{"compound": "amorphous In-Ga-Zn oxide (In:Ga:Zn = 2:1:2)", "system": "O atom (bonded to 1 Ga and 3 Zn; 3.11 Å from the defect) at interstitial H (charge +1; as a hydroxyl; nearest metals Ga at 2.4 Å, In at 2.4 Å, In at 2.7 Å, Zn at 2.8 Å and Zn at 3.0 Å)", "method": "r²SCAN", "remark": "not checked against measurements; a learned potential made the glass; without the cell's charged background, about 0.2 eV higher per unit of positive charge; with the core hole its sign may differ", "initial-state O 1s binding-energy shift (relative to its element's mean in the defect-free film) [eV]": 0.62, "initial-state O 1s binding-energy shift (relative to the same atom without the defect) [eV]": 0.56}
{"compound": "gaseous GaC5H12N in the saturated vapor over solid Ga2(C5H10N)2H4 (C5H10N has SMILES C1CC[N-]CC1)", "system": "molecular solid, P21/c, 2 f.u. per primitive cell", "method": "rev-vdW-DF2", "remark": "this method missed its lab check on differences between like compounds; melting and decomposition are ignored; this method overstates metal-organics' vapor pressures, on average over tenfold; this functional's sublimation energies depend on the pseudopotentials", "mole fraction (at the temperature where the vapor pressure is 1 Torr)": 3.6e-06}
{"compound": "the aqueous oxidation of the Ge-Si bond of Ge(SiH3)(OH)2-SiH3 (a cluster model of SiGe) by HO2⁻", "system": "3 further explicit waters, etchant at 1 mol/L, multistep oxidation", "method": "DLPNO-CCSD(T)/CBS//B3LYP-D4 plus ωB97M-V/SMD solvation", "remark": "this method missed its lab check; another path, with a much lower barrier, may be taken instead; ωB97M-V's barriers for Ge and SiGe are far above those from measured etch rates", "Gibbs energy barrier at 25 °C (largest rise from the reactants or any minimum reached first) [kJ/mol]": 33.2, "log10 of the Eyring rate per bond in s⁻¹ (25 °C, 1 mol/L of etchant)": 7.0}
{"compound": "α-quartz SiO2", "system": "N interstitial, charge +1, C1 symmetry, atom: the defect's N, with 1 O and 2 Si as neighbours", "method": "r²SCAN", "on-site force constant (stiffest axis, with all other atoms held) [eV/Å²]": 72.1, "on-site force constant (middle axis, with all other atoms held) [eV/Å²]": 31.3, "on-site force constant (softest axis, with all other atoms held) [eV/Å²]": 11.0}
{"compound": "diamond cubic Si", "space_group": "Fd-3m", "system": "interstitial Os, charge 0, spin 1, about Td symmetry, nucleus: Si with 4 Si at 2.35 to 2.36 Å, 5.95 Å from the atom with the most spin, mean of 12 alike", "method": "DD-PBE0 on HSE06 geometries", "net spin on the atom (in its Voronoi cell) [electrons]": 0.008}
{"compound": "gaseous Fe(CO)5", "method": "ωB97M-V//PBE0-D3(BJ)", "ground-state spin multiplicity": 1}
{"compound": "N2O adsorbed on amorphous Si3N4 with 4.3 NH2 and 4.3 NH per nm²", "system": "coverage 0.86 per nm², intact", "method": "r2SCAN+rVV10", "remark": "not checked against measurements; one small patch, and a learned potential made the glass; the surface is metastable, as it has a lower form", "adsorption energy (negative if bound) [eV]": -0.39}
{"compound": "the reaction AlH2(N(CH3)2)* → AlH(N(CH3)2)* + H* on Mo(110)", "method": "harmonic transition-state theory on RPBE//rev-vdW-DF2", "remark": "a bond is so stretched that an adsorbate may be little more than its pieces", "log10 of the backward rate constant in s⁻¹ (300 °C, per site at unit coverages)": 10.4}
{"compound": "free-standing (010) slab of monoclinic (P21/c) Hf0.5Zr0.5O2 with 6 cation layers", "system": "interleaved Hf and Zr planes, each face modified by 2 replacement(s) of one O with 2 F per 27 Å² cell", "method": "r2SCAN+rVV10", "remark": "not checked against measurements", "change from the bulk in the spacing between cation layers 1 and 2 (counted from the surface, mean of both faces) [%]": 0.7, "change from the bulk in the spacing between cation layers 2 and 3 (counted from the surface, mean of both faces) [%]": 0.1, "change from the bulk in the spacing between cation layers 3 and 4 (counted from the surface, mean of both faces) [%]": 0.1}
{"compound": "the reaction C2H2* → 2 CH* on Al-terminated Al3Ta(110)", "method": "r2SCAN+rVV10//rev-vdW-DF2", "remark": "the same calculation in rev-vdW-DF2 missed its lab check", "activation barrier from the adsorbed reactant [eV]": 0.89, "energy of the transition state relative to the gas-phase reactant [eV]": -0.98}
{"compound": "HfSiO4", "space_group": "I41/amd", "system": "P migration by the interstitial mechanism, path: the lowest for long-range travel along one line, charge -1", "method": "PBEsol", "remark": "not checked against measurements", "lowest principal value of the saddle's elastic dipole less the ground state's orientation average (positive if it expands the crystal) [eV]": -11.9, "middle principal value of the saddle's elastic dipole less the ground state's orientation average (positive if it expands the crystal) [eV]": -1.6, "highest principal value of the saddle's elastic dipole less the ground state's orientation average (positive if it expands the crystal) [eV]": 6.7}
{"compound": "wurtzite ZnO with Li on 8.33% of the cation sites and compensating vacancies on 4.17% of the O sites", "system": "stress-free, one quasi-random Zn44Li4O46 cell, single domain", "method": "r²SCAN", "remark": "not checked against measurements", "piezoelectric constant e33 [C/m²]": 1.25, "piezoelectric constant e31 [C/m²]": -0.54, "piezoelectric constant e15 [C/m²]": -0.45, "piezoelectric constant e31,f of a clamped film [C/m²]": -1.17}
{"compound": "bare Ru(0001)", "system": "tetrakis(dimethylamido)hafnium adsorbed on a full inhibitor layer of 3-hexyne (bound by hexyne → C6H9* + ½ H2; 3.2 per nm²), less one molecule per cell,, 1.57 nm² cell", "method": "rev-vdW-DF2//r2SCAN+rVV10", "remark": "not checked against measurements; a better pose may have been missed", "molecular adsorption energy (negative if bound) [eV]": -0.58}
{"compound": "F_O in the TiN(001)/a-SiO2/TiN(001) stack with 1.7 excess O per nm²", "system": "2-fold Si-coordinated site in a-SiO2, 9.0 Å from the electrode's outermost plane at interface 1, 8.6×10¹³ cm⁻²", "method": "LAK", "remark": "one site in one model; the defect moves or rebonds away from this site; not checked against measurements", "formation energy at the electrode's Fermi level (against F2 molecules and O2 molecules) [eV]": 1.72}
{"compound": "amorphous phase of In-Ga-Zn-O with 2:1:3 cation stoichiometry", "system": "O atom (neighbours Ga at 1.86 Å (which has 4 O), Ga at 1.86 Å (4 O), In at 2.11 Å (4 O); 3.76 Å from the defect) at an O vacancy holding one H (charge 0; as H on metal; the missing O was bonded to 3 In and 1 Zn; nearest metals In at 2.0 Å, In at 2.1 Å, Zn at 2.4 Å, Zn at 3.2 Å and Zn at 3.2 Å)", "method": "r²SCAN", "remark": "a learned potential made the glass; it may ionize in a larger cell; this form is never the stable one in HSE06", "net s spin on the atom (in its PAW sphere) [electrons]": 0.008, "net p spin on the atom (in its PAW sphere) [electrons]": 0.045}
{"compound": "one Zr atom on free-standing graphene with a 21.8° tilt boundary of pentagons and heptagons", "method": "rev-vdW-DF2 on r2SCAN+rVV10 geometries", "remark": "not checked against measurements", "barrier to pass through the sheet from where it lands [eV]": 4.98}
{"compound": "gaseous Ir(C7H9O2)3 (C7H9O2 has SMILES CC(=O)C1=C([O-])CCC1)", "system": "from the crystal with space group P21/c, 4 formula units per primitive cell, hypothetical packing copied from the Al analogue", "method": "r2SCAN on an unrelaxed geometry taken from a crystal", "energy of the S = 1 state relative to the S = 0 state [kJ/mol]": 204}
{"compound": "zincblende SiC", "system": "Ga replacing C, Δμ_i = 0 for all elements, relative to the elemental phases", "method": "HSE06", "remark": "not checked against measurements", "formation energy with Fermi level in mid gap [eV]": 6.59, "most stable charge with Fermi level in mid gap [e]": 1, "formation energy with Fermi level at valence band top (charge +3) [eV]": 4.71, "formation energy with Fermi level at valence band top (charge +2) [eV]": 4.72, "formation energy with Fermi level at valence band top (charge +1) [eV]": 5.48, "formation energy with Fermi level at valence band top (charge 0) [eV]": 6.66}
{"compound": "elementary step HCOO* + * → HCO* + O* on Rh(211)", "method": "optB88-vdW//rev-vdW-DF2", "remark": "not checked against measurements", "reaction energy (each species adsorbed separately) [eV]": 0.52}
{"compound": "the gas-phase reaction MoO2F → MoOF + O", "method": "optB88-vdW//PBE0-D3(BJ)", "remark": "not checked against measurements", "reaction enthalpy at 298 K [kJ/mol]": 674.2}
{"compound": "amorphous InGaZnO4 quenched at 3 K/ps", "system": "In atom (with a share of the trapped electrons; neighbours O at 2.11, 2.12, 2.22 and 2.41 Å; nearest metal In at 2.88 Å; 4.34 Å from the defect) at interstitial H (charge -1; as a hydroxyl; nearest metals Ga at 2.5 Å, Zn at 2.5 Å, In at 2.6 Å, In at 2.6 Å and Zn at 3.3 Å)", "method": "LAK ΔSCF on r2SCAN geometries", "remark": "not checked against measurements; a learned potential made the glass; it may ionize in a larger cell; metals trap two of the electrons, and in HSE06 such forms are almost never as stable as charge +1; without the cell's charged background, about 0.2 eV higher per unit of positive charge", "core-level In 3d binding-energy shift (relative to its element's mean in the defect-free film) [eV]": -0.93}
{"compound": "unimolecular decomposition OsOF3⁻ → F + OsOF2⁻ in vacuum", "method": "ωB97M-V//ωB97X-D3(BJ)", "remark": "not checked against measurements", "dissociation energy at 0 K [eV]": 4.68}
{"compound": "amorphous MoO3 with 4.1 OH per nm² (a model of molybdenum's native oxide) versus amorphous SiO2 with 4.1 OH per nm²", "system": "initial uptake of HfI4 with no inhibitor, precursor at 10 Pa", "method": "transition-state theory on r2SCAN+rVV10 (no better than guessing on published processes)", "remark": "this method missed its lab check on sticking probabilities; first steps on ideal surfaces, not a film's selectivity; one patch of a glass that a learned potential made; the reference surface relaxed to a lower form; the slab has a lower form; this approach missed its lab check on selectivity", "log10 of the uptake rate on oxidised Mo over that on SiO2 (150 °C)": 0.0, "log10 of the uptake rate on oxidised Mo over that on SiO2 (250 °C)": 0.0, "log10 of the uptake rate on oxidised Mo over that on SiO2 (350 °C)": 0.0}
{"compound": "Ca-doped, O-deficient tetragonal Hf0.5Zr0.5O2 (P42/nmc) with Ca on 3.12% of cation sites and compensating vacancies on 1.56% of O sites", "system": "-2% biaxial strain relative to the polar phase's (001) plane, lowest-energy orientation for this phase, one Zr16Hf15CaO63 SQS cell", "method": "r2SCAN+rVV10", "remark": "not checked against measurements", "calculated band gap (counting any defect levels) [eV]": 4.42}
{"compound": "bare (-111) surface of monoclinic HfO2", "system": "surface Hf atom (bonded to 6 O, and to C of the adsorbate; 1.4 Å below the adsorbate-free surface's top heavy atom) beside intact adsorbed Ru(EtCp)2, coverage = 0.76/nm2", "method": "r2SCAN+rVV10", "shortest bond length Hf-O [Å]": 2.07, "longest bond length Hf-O [Å]": 2.15, "bond length Hf-C (to the adsorbate) [Å]": 2.91}
{"compound": "O vacancy near the interface of amorphous Al2O3 on bixbyite In2O3(001)", "system": "2.5 Å into the bixbyite In2O3 from interface 2, total charge +1, reaction: H in the O vacancy → the vacancy + H on a nearby anion", "method": "HSE06 + transition-state theory with a kT/h prefactor", "remark": "one path at one site in one model; not checked against measurements", "log10 of the zero-point-corrected forward rate per second (at 125 °C)": -8.9, "log10 of the zero-point-corrected forward rate per second (at 400 °C)": 0.2}
{"compound": "amorphous phase of In-Ga-Zn-O with 4:2:3 cation stoichiometry", "system": "O atom (bonded to 2 In, 1 Ga and 1 Zn; 3.46 Å from the defect) at an O vacancy (charge +2; the missing O was bonded to 3 In; nearest metals In at 2.3 Å, In at 2.4 Å, In at 2.7 Å, Ga at 3.0 Å and Zn at 3.1 Å)", "method": "r²SCAN", "remark": "such values missed their lab check; a learned potential made the glass; includes a lasting rearrangement of the glass", "quadrupole coupling C_Q of ¹⁷O [MHz]": -2.99, "field-gradient asymmetry η": 0.19}
{"compound": "indium zinc oxide (amorphous, 5 In per 1 Zn)", "system": "In atom (bonded to 5 O at 2.06 to 2.29 Å), pristine structure from quench run 1", "method": "HSE06 on r2SCAN geometries", "remark": "such values missed their lab check, which had only other elements; a learned potential made the glass", "quadrupole coupling C_Q of ¹¹⁵In [MHz]": -296}
{"compound": "gaseous [TaF5]2", "system": "name: tantalum pentafluoride dimer", "method": "ωB97X-D3(BJ)", "Hirshfeld charge on each Ta atom [e]": 0.94, "least positive Hirshfeld charge on one F atom [e]": -0.21, "most positive Hirshfeld charge on one F atom [e]": -0.16}
{"compound": "an isolated pair of neutral Li and Kr atoms", "system": "lowest electronic state found, classical scattering by the repulsive part of the potential, by centre-of-mass energy", "method": "scalar-relativistic LDA", "remark": "not checked against measurements", "momentum-transfer cross section (at 100 eV) [Å²]": 2.04, "momentum-transfer cross section (at 300 eV) [Å²]": 0.984, "momentum-transfer cross section (at 1000 eV) [Å²]": 0.393, "momentum-transfer cross section (at 3000 eV) [Å²]": 0.143}
{"compound": "gas-phase dissociative ionization e⁻ + Si(tBu)Cl3 → Si(tBu)Cl2 + Cl⁺ + 2 e⁻", "method": "B2GP-PLYP-D3(BJ)//ωB97X-D3(BJ)", "remark": "not checked against measurements", "thermochemical threshold energy at 0 K [eV]": 17.62}
{"compound": "a-ZrO2", "system": "reaction Zr-O + H2O → Zr-OH + H-O of one molecule with one Zr-O bond, one representative bond, d(Zr–O) = 2.05 Å, forming ∠Zr–O–Zr = 99° and 125°, attacked Zr bound to 6 O, leaving O to 3 Zr", "method": "r2SCAN+rVV10", "remark": "barely checked against measurements; a learned potential made the glass; other bonds change too; probably about 0.2 eV too low, to judge by coupled cluster on molecules; the search is unsure in glasses with a metal; includes the molecule's move from another atom, where it may react more easily; the attacked bond doesn't fully break", "activation barrier (from the molecule's lowest state beside the bond) [eV]": 0.89}